r²SCAN+rVV10 predicts that SrLa2Te4 (#122) has an electron effective mass of 0.61 m_0. r²SCAN+U predicts that Ca4MnO5 (#87) has an electron effective mass of 0.75 m_0. DFT (r2SCAN) predicts that K3Na2LiTeO6 (#9) has an electron effective mass of 0.48 m_0. r²SCAN+U gives SrCaMnF6 (P312) an electron effective mass of 0.56 m_0.